The reaction N(surface) + 3 HBr(g) → 3 Br(surface) + NH3(g) on (10-10) face of beta-Si3N4, initially unpassivated, after 0.8 N per square nanometer are each substituted with 3 Br (in-plane supercell area: 1.32 nm2) was studied in RPBE//r²SCAN+rVV10 (remark: not checked against measurements; a rebuilt layer, which a real surface needn't reach), where its mean reaction energy (from zero up to this coverage) equals -6.90 eV. An O atom (bonded to 1 In and 2 Ga; 3.37 Å from the defect) at interstitial H (charge +1; as a hydroxyl; nearest metals Ga at 2.6 Å, Ga at 2.6 Å, In at 2.7 Å, Zn at 2.8 Å and Ga at 2.8 Å) in amorphous 2:3:1 indium-gallium-zinc oxide was studied in LAK on r²SCAN geometries (remark: such values missed their lab check; a learned potential made the glass; includes a lasting rearrangement of the glass), where its quadrupole coupling C_Q of ¹⁷O equals 4.79 MHz. A C atom (bonded to 2 H and 2 C) of intact adsorbed CpH on bare Rh(111) (coverage 1.01 per nm²) was studied in PBEsol ΔSCF on r²SCAN+rVV10 geometries (remark: not checked against measurements), where its core-level C 1s binding-energy shift (relative to C bonded to 2 H and 2 C in gaseous CpH, after adding the adsorbate-free surface's work function) equals -1.52 eV. (Al, P) co-doped monoclinic HfO2 (P21/c) with 9.38% Al and 9.38% P on the cation sites (zero pressure, one Hf26Al3P3O64 SQS) was studied in LDA (remark: not checked against measurements), where its mean optical permittivity equals 4.63. La_C in diamond (C) (charge state q = 0, spin S = 1/2) was studied in PBEsol (partly with r²SCAN force constants) + T-matrix and Boltzmann transport (remark: the same calculation in r2SCAN missed its lab check; leaves out scattering by the defect's spin or reorientation; rough, as it's largely extrapolated to long waves; rough, as its electronic state depends on the k-points; the force constants are rough; sensitive to a small gap between the defect's levels), where its lattice thermal conductivity at 300 K (1e21 defects/cm³) equals 80.0 W/(m K). the reaction Ru(acac)2(CO)2(g) + 6 AlH3(N(CH3)3)(g) → RuAl6(s) + 2 CH3CCC(CH3)O(g) + 6 N(CH3)3(g) + 2 CO(g) + 8 H2(g) + 2 H2O(g) (acac: acetylacetonate) was studied in CCSD(T) with measured sublimation enthalpies and rev-vdW-DF2's formation energy of the solid, where its reaction enthalpy at 298 K equals 3.10 eV. Within RPBE//r²SCAN+rVV10, the removal of one surface atom as Al(g) on clean Al(100) surface after uptake of 12.6 S atoms/nm² (in-plane supercell area: 1.27 nm2) (remark: not checked against measurements; a rebuilt layer, which a real surface needn't reach; an upper bound) is found to have a removal energy (at the easiest site found, with any ligands taken from the surface) of 3.26 eV. Within LAK + defect scattering theory, C at a vacancy of Pt near Pt on Al's site in Pt2Al3 (P-3m1) (replacing one 2d Al atom) (remark: not checked against measurements; less reliable, as a host atom has left its site) is found to have a residual resistivity in the dilute limit (averaged over directions) of 58.9 μΩ cm per at.%. Within HSE06 + one-dimensional multiphonon theory, the Se_As–Va_As complex in zinc blende AsGa (μ_tot(q = +1) = 1 μB, μ_tot(q = 0) = 0 μB) (remark: one charge is never the lowest (negative U); one vibration describes it poorly; such values missed their lab check badly, and real capture can be far faster) is found to have a direct multiphonon capture cross-section at 300 K (hole capture at charge 0) of 5.2e-15 cm², a direct multiphonon capture cross-section at 150 K (hole capture at charge 0) of 5.5e-15 cm², a direct multiphonon capture cross-section at 450 K (hole capture at charge 0) of 4.3e-15 cm², a direct multiphonon capture coefficient at 300 K (hole capture at charge 0) of 8e-08 cm³/s and an activation energy of the capture cross-section near 300 K (hole capture at charge 0) of -0.01 eV. The reaction Al(HCOO)2* + F* → Al vacancy + AlF(HCOO)2(g) at a top Al atom (originally bonded to 5 F) on α-AlF3(11-20) (in-plane supercell area: 1.39 nm2) was studied in ωB97M-V//r²SCAN+rVV10 (remark: not checked against measurements), where its desorption energy of the etch product equals 5.89 eV. Within HSE06, the Sn_Si–Sn_Si complex in alpha-quartz O2Si (charge -1, spin 1/2, about C1 symmetry, nucleus: O with 1 Si at 1.59 Å and 1 Sn at 1.95 Å, 3.57 Å from the atom with the most spin) (remark: a lower, rearranged state exists) is found to have a net p spin on the atom (in its PAW sphere) of 0.029 electrons. Within HSE06 on r²SCAN+rVV10 geometries, MoS2 (P6_3/mmc) (2H, (10-10)[-12-10] shear, all other stress components relaxed) (remark: the same calculation in r2SCAN+rVV10 missed its lab check; in r2SCAN+rVV10 an instability sets in before the peak) is found to have an ideal shear strength (estimated at r2SCAN+rVV10's peak strain) of 12.1 GPa. Within TASK, an O vacancy with added H near the interface of monoclinic HfO2(001) on amorphous SiO2 (5.9 Å into the monoclinic HfO2 from interface 1) (remark: one site in one model; a metastable level in HSE06; the passivant doesn't stay bonded at the defect; its depth differs with its charge; the same calculation in HSE06 missed its lab check) is found to have a transition level above valence band of monoclinic HfO2 (+3/+2) of 3.20 eV and a transition level above valence band of monoclinic HfO2 (+2/+1) of 0.21 eV. Within LAK on r²SCAN geometries, an In atom (bonded to 6 O at 2.07 to 2.29 Å) in non-crystalline In-Zn oxide of metal composition In:Zn = 5:1 (defect-free, melt-quenched sample 6) (remark: such values missed their lab check, which had only other elements; a learned potential made the glass; the sign means little, as η is near 1) is found to have a quadrupole coupling C_Q of ¹¹⁵In of -246 MHz. Within PBEsol (partly with r²SCAN force constants) + T-matrix and Boltzmann transport, O_Sb in zinc blende GaSb (F-43m) (defect charge -1, O in a relaxed off-site position, scattering by free carriers excluded, 1e20 defects per cm³) (remark: the same calculation in r2SCAN missed its lab check on dopants that give free carriers; the defect's scattering is probably a little low; from a small supercell, whose images affect the defect strongly; the host's gap nearly or wholly closes in this functional; sensitive to a small gap between the defect's levels) is found to have a reduction of the lattice thermal conductivity at 300 K of 68 % and an added thermal resistivity at 300 K of 70 m K/kW. Within PBEsol on r²SCAN geometries, dissolved Zn in Ta2N (P-31m) (rich limits set by the pure elements or spontaneous vacancies, ignoring other compounds) (remark: the same calculation in r2SCAN missed its lab check) is found to have an equilibrium activation energy of diffusion by Ta vacancies, from its most stable site (Ta-rich) of 6.18 eV and an equilibrium activation energy of diffusion by Ta vacancies, from its most stable site (N-rich) of 4.60 eV. interstitial H near the interface of amorphous SiO2 on monolayer MoS2 (0.4 Å into the monolayer MoS2 from interface 1, bonded to 1 O at charge +1, bonded to 1 S at charge -1) was studied in HSE06+D3(BJ) (remark: one site in one model; a metastable level; this method missed its lab check), where its vertical level above valence band of monolayer MoS2 (charge 0 to -1) equals 2.10 eV, its relaxation energy after the vertical transition (charge 0 to -1) equals 0.30 eV, its vertical level above valence band of monolayer MoS2 (charge -1 to 0) equals 1.57 eV, its relaxation energy after the vertical transition (charge -1 to 0) equals 0.23 eV and its mass-weighted displacement ΔQ between the charge states (0/-1) equals 3.3 amu^½ Å. Within r²SCAN + transition-state theory with a kT/h prefactor, a C dangling bond (backed by three Si) near the interface of SiO2 on the polar faces of 4H-SiC (model 3) (0.7 Å into the 4H-SiC from interface 2, the C face, (000-1), of 4H-SiC against SiO2, total charge 0, reaction: C-H → bare C + H in a nearby bond) (remark: one path at one site in one model; the bonds that change differ from those named; the same calculation in HSE06 missed its lab check) is found to have a log10 of the zero-point-corrected forward rate per second (at 125 °C) of -31.3, a log10 of the zero-point-corrected forward rate per second (at 400 °C) of -13.0, a log10 of the zero-point-corrected reverse rate per second (at 125 °C) of 10.7 and a log10 of the zero-point-corrected reverse rate per second (at 400 °C) of 11.9. diffusion of the Co vacancy along the coincidence interface of B20 CoSi(001) with Ti(0001) (matched at 6:15 surface cells, rotated by 0°, Ti strained by 3.4% and -0.5%) was studied in RPBE (remark: the same calculation in r2SCAN missed its lab check; an idealized interface; metastable, as the host can rebuild around the defect; not relaxed in its magnetic state; the interface was relaxed in a higher electronic state), where its migration barrier (along [100]) equals 2.37 eV and its migration barrier (along [010]) equals 2.62 eV. Within transition-state theory on rev-vdW-DF2//r²SCAN+rVV10, the reaction SiCl3* → SiCl2* + Cl* (further dissociation; following Si2Cl6 → SiCl3* + SiCl3*; the grafted Si is bonded to one O of the surface; SiCl3 = trichlorosilyl) on bare monoclinic HfO2(-111) (1.31 nm² cell) (remark: not checked against measurements) is found to have a log10 of the rate constant of crossing the barrier in s⁻¹ (100 °C) of 1.2, a log10 of the rate constant of crossing the barrier in s⁻¹ (200 °C) of 3.5, a log10 of the rate constant of crossing the barrier in s⁻¹ (300 °C) of 5.0 and a log10 of the rate constant of crossing the barrier in s⁻¹ (400 °C) of 6.0. Within r²SCAN+rVV10, the etch step (*Ge)3GeH + NF2(g) → (*Ge)3Ge• + NHF2(g) (NF2• taking H) on (111) surface of germanium with every outermost atom terminated by a single hydrogen atom (lateral cell size: 1.25 nm²) (remark: this method missed its lab check on barriers; semilocal DFT tends to lower or remove radicals' barriers) is found to have an activation barrier (from the adsorbed state) of 0.23 eV, a transition-state energy (relative to the separated reactants) of 0.11 eV, a reverse barrier (from the adsorbed products) of 0.43 eV and an overall barrier (largest rise from any state to a later one, desorption included) of 0.25 eV. one adsorbed O atom on an Mg(0001) substrate was studied in r²SCAN+rVV10 (remark: not checked against measurements), where its adsorption energy from the free atom (negative if bound) equals -7.482 eV. N_i in ordered Hf0.5Zr0.5O2 (Pc) (μ_tot(q = +3) = 0 μB, μ_tot(q = +2) = 1 μB, q = +2 in a metastable atomic configuration) was studied in HSE06 (remark: one vibration describes it poorly; from an extrapolated curve; such values missed their lab check), where its Huang Rhys factor (charge +2, from the geometry of charge +3) equals 120. Within PBEsol on HSE06 geometries, the C_Al–Zr_Al complex in α-Al2O3 (R-3c) (charge +1, spin 1/2, about C3 symmetry, nucleus: Zr with 6 O at 2.00 to 2.10 Å, part of the defect, 3.07 Å from the atom with the most spin) (remark: this charge is never the stable one; the isotropic part is numerically unsure by about 3 MHz; the isotropic part lacks core polarization) is found to have an isotropic ⁹¹Zr hyperfine coupling a of 3.88 MHz.